Computed values

Compound & Space group & System & Method & Result \\
\hline
TiO2-II & Pbcn & +2% biaxial strain in the (100) plane, other dimensions held & PET-MAD-S 1.6 (machine-learned potential) & strain energy 11.18 meV per atom; ⟨σ∥⟩ (tension positive) 8.468 GPa \\
ordered Li4Si0.5Ge0.5O4 & Amm2 & uniaxial strain ε = -0.8% along [010] & rigid-ion Morse (force field) & strain energy 0.227 meV per atom; uniaxial stress σ (positive in tension) -0.949 GPa \\